Computed values

formula, symmetry, functional, result
Ni4MgAs2, P4_2/mnm, r²SCAN, elastic constant (C11) 179 GPa; elastic constant (C12) 132 GPa; elastic constant (C13) 124 GPa; elastic constant (C33) 242 GPa; elastic constant (C44) 50.3 GPa; elastic constant (C66) 53.7 GPa
Zn(NO3)2, R3, r2SCAN+rVV10, elastic constant (C15) 2.3 GPa
SnAgPd6, P4/mmm, r²SCAN, elastic constant (C11) 188 GPa; elastic constant (C12) 140 GPa; elastic constant (C13) 154 GPa; elastic constant (C33) 186 GPa; elastic constant (C44) 72.6 GPa; elastic constant (C66) 46.4 GPa
Zn5Cu4Pd, P4/mmm, r²SCAN, elastic constant (C11) 143 GPa; elastic constant (C12) 138 GPa; elastic constant (C13) 135 GPa; elastic constant (C33) 149 GPa; elastic constant (C44) 94.2 GPa; elastic constant (C66) 94.4 GPa
CuPtZr4, I422, r²SCAN, elastic constant (C11) 178 GPa; elastic constant (C12) 127 GPa; elastic constant (C13) 100 GPa; elastic constant (C33) 173 GPa; elastic constant (C44) 32.8 GPa; elastic constant (C66) 10.5 GPa
C12H22CoN4O6, P-1, r2SCAN+rVV10, elastic constant (C44) 8.0 GPa; elastic constant (C55) 11.5 GPa; elastic constant (C66) 7.7 GPa; elastic constant (C14) -1.5 GPa; elastic constant (C15) -0.3 GPa; elastic constant (C16) -0.6 GPa
GaTi4N3, P63/mmc, r²SCAN, elastic constant (C11) 434 GPa; elastic constant (C12) 112 GPa; elastic constant (C13) 118 GPa; elastic constant (C33) 390 GPa; elastic constant (C44) 164 GPa
Co3TbB2, P6/mmm, r²SCAN, elastic constant (C11) 404 GPa; elastic constant (C12) 99.6 GPa; elastic constant (C13) 132 GPa; elastic constant (C33) 339 GPa; elastic constant (C44) 143 GPa
chalcopyrite MgGeAs2, -, r²SCAN, elastic constant (C11) 92.2 GPa; elastic constant (C12) 43.4 GPa; elastic constant (C13) 48.3 GPa; elastic constant (C33) 73.8 GPa; elastic constant (C44) 42.0 GPa; elastic constant (C66) 34.6 GPa
InZnMgCa, F-43m, r²SCAN, elastic constant (C11) 61.9 GPa; elastic constant (C12) 35.8 GPa; elastic constant (C44) 37.7 GPa
HfSnSe3, Pnma, r2SCAN+rVV10, elastic constant (C44) 14.3 GPa; elastic constant (C55) 17.7 GPa; elastic constant (C66) 27.9 GPa
TiCo2Ir, P4/mmm, r²SCAN, elastic constant (C11) 291 GPa; elastic constant (C12) 230 GPa; elastic constant (C13) 161 GPa; elastic constant (C33) 262 GPa; elastic constant (C44) 150 GPa; elastic constant (C66) 148 GPa
CaSb2S4, C2, r2SCAN+rVV10, elastic constant (C46) -0.6 GPa
ScY5Se6, C2/m, r²SCAN, elastic constant (C46) 34.3 GPa
Pd4Ca2GeSb3, P-4m2, r²SCAN, elastic constant (C11) 102 GPa; elastic constant (C12) 68.4 GPa; elastic constant (C13) 85.9 GPa; elastic constant (C33) 127 GPa; elastic constant (C44) 11.8 GPa; elastic constant (C66) 17.5 GPa
MoSrBa2O6, C2/m, r²SCAN, elastic constant (C44) 24.0 GPa; elastic constant (C55) 58.3 GPa; elastic constant (C66) 20.9 GPa; elastic constant (C15) 11.3 GPa; elastic constant (C25) -15.4 GPa; elastic constant (C35) -15.2 GPa
GaK3O3, C2/m, r²SCAN, elastic constant (C44) 17.0 GPa; elastic constant (C55) 31.2 GPa; elastic constant (C66) 14.2 GPa; elastic constant (C15) -3.6 GPa; elastic constant (C25) -0.9 GPa; elastic constant (C35) 4.4 GPa
NiZnMg14O16, Pmmm, r2SCAN+U, elastic constant (C44) 147 GPa; elastic constant (C55) 148 GPa; elastic constant (C66) 147 GPa
Zr2WPd, P4/mmm, r²SCAN, elastic constant (C11) 240 GPa; elastic constant (C12) 131 GPa; elastic constant (C13) 114 GPa; elastic constant (C33) 216 GPa; elastic constant (C44) 51.6 GPa; elastic constant (C66) 49.4 GPa
PdY2CaO6, P2_1/c, r²SCAN, elastic constant (C44) 67.0 GPa; elastic constant (C55) 44.1 GPa; elastic constant (C66) 87.6 GPa; elastic constant (C15) 8.3 GPa; elastic constant (C25) 30.6 GPa; elastic constant (C35) -0.8 GPa
Ag2KPSeS3, Cm, r²SCAN, elastic constant (C46) -1.3 GPa
Sn2P2Se6, P2_1/c, r2SCAN+rVV10, elastic constant (C11) 57.5 GPa; elastic constant (C12) 16.7 GPa; elastic constant (C13) 14.9 GPa; elastic constant (C22) 32.7 GPa; elastic constant (C23) 20.7 GPa; elastic constant (C33) 35.4 GPa
CeH2CP2O6, C2/m, r2SCAN+U, elastic constant (C11) 73.4 GPa; elastic constant (C12) 20.4 GPa; elastic constant (C13) 19.0 GPa; elastic constant (C22) 141 GPa; elastic constant (C23) 35.1 GPa; elastic constant (C33) 83.3 GPa
Nb2PtTe6, C2/m, r2SCAN+rVV10, elastic constant (C44) 14.8 GPa; elastic constant (C55) 12.8 GPa; elastic constant (C66) 12.0 GPa; elastic constant (C15) 5.7 GPa; elastic constant (C25) 0.9 GPa; elastic constant (C35) 5.8 GPa